| crystal | space group | case | theory | remark | result |
|---|---|---|---|---|---|
| Hf2SSeTe2 | Imm2 | - | DFT-LDA | - | electronic DOS in a window of about ±0.2 eV centered on the Fermi energy 0.211 states/eV per atom |
| CaBi2O6 | P-31m | (0001) biaxial strain, ε = +1% | BLYP+D3(BJ) | doubtful: it relaxed to a cell whose proportions differ from the given one's by over 8%; without LO-TO splitting | ω_max(Γ) 520 1/cm |
| Rb2HfIBr5 | I4mm | - | DFT (PBEsol) | - | orientationally averaged electronic relative permittivity ε_r,∞ 3.668; directionally averaged long-wavelength refractive index 1.915; birefringence (n_e − n_o) 0.040 |
| VSe | P6_3/mmc | (0001) biaxial strain, ε = -0.8% | DFT-LDA | not the ground state | electronic DOS in a window of about ±0.2 eV centered on the Fermi energy 1.209 states/eV per atom; average Fermi velocity 2.200 10⁵ m/s; near-E_F spin polarization 40.10 %; max. atomic spin moment m_s 1.809 μ_B; strain energy per atom 0.658 meV atom⁻¹; average in-plane stress (σ_xx + σ_yy)/2 (tensile > 0) -0.496 GPa |
| cubic Tl2SiF6 | Fm-3m | - | B3PW91 | - | theoretical direct gap E_g,dir 6.601 eV |
| HfNb2Mo3 | P4/mmm | - | HSE06 hybrid DFT | - | electronic DOS in a window of about ±0.2 eV centered on the Fermi energy 0.903 states/eV per atom |
| NiAu2Zn | Fm-3m | - | optB88-vdW | - | softest optical mode frequency at q = 0 (negative if unstable) 114.1 1/cm |
| Y7InO12 | Pm | - | r2SCAN meta-GGA | doubtful | hole effective mass m_h* harmonically averaged over directions 2.308 mₑ |
| Sn6SiS2O6 | R3m | - | r2SCAN+rVV10 | - | mass density 4.819 g/cc; mean NN distance 2.000 Å; lattice parameter along the a axis 7.300 Å; c-axis length 20.17 Å; avg. NN distance (O) 1.855 Å; avg. NN distance (S) 2.339 Å |
| SnGeSi4 | P3m1 | - | LAK | - | hole effective mass m_h* harmonically averaged over directions 0.190 mₑ |
| Ir2CoAl3 | P4/mmm | - | HSE06 hybrid DFT | - | theoretical bandgap energy 0.00 eV |
| HfZr2Cu | P4/mmm | - | r2SCAN meta-GGA | doubtful | intraband plasma frequency ω_p (E ∥ c) 2.806 eV; direction-averaged resistivity scaling figure of merit (ρ_0λ) 19.09 10⁻¹⁶ Ω m²; ρ_0λ along c 28.71 10⁻¹⁶ Ω m² |
| TiGeO4 | Cmmm | at 5 GPa | DFT (PBEsol) | without LO-TO splitting | ω_max(Γ) 825 1/cm |
| CsK3AuCl3 | Pm-3m | (111) biaxial strain, ε = -1.5% | DFT (PBEsol) | without LO-TO splitting | ω_max(Γ) 160 1/cm |
| Hf4O | Pm-3m | - | HSE06 hybrid DFT | without LO-TO splitting | ω_max(Γ) 433 1/cm |
| ordered Sn0.25Ge0.75C | Amm2 | - | r2SCAN meta-GGA | - | orientationally averaged electronic relative permittivity ε_r,∞ 7.822; directionally averaged long-wavelength refractive index 2.797 |